TASK predicts that the oxygen vacancy near the interface between nitrided SiO2 and the polar faces of 4H-SiC (depth 4.3 Å in a-SiO2 from interface 2, C-face 4H-SiC(000-1)/nitrided SiO2, site bound to 2 Si) (remark: one site in one model; one charge is only metastable; the same calculation in HSE06 missed its lab check) has a transition level above valence band of 4H-SiC (+1/0) of -0.74 eV.
HISS predicts that the H interstitial near the Al2O3/4H-SiC(0001) interface (2.5 Å into the 4H-SiC from interface 1, the Si face, (0001), of 4H-SiC against Al2O3, bonded to 1 C + 1 Si at charge +1, bonded to 3 Si at charge -1) (remark: one site in one model; a metastable level in HSE06; its depth differs with its charge; the same calculation in HSE06 missed its lab check) has a transition level above valence band of 4H-SiC (+1/0) of 3.22 eV.